First-principles data

With DFT (r2SCAN), we obtain for skutterudite LaRu4P12 a cell volume per atom of 15.5 Å³/atom. Calculations on B2 NiAl (Pm-3m) (-0.8% uniaxial strain along [001]) with PET-OMat-S (machine-learned potential) (remark: without LO-TO splitting) yield an ω_max(Γ) of 295 cm⁻¹.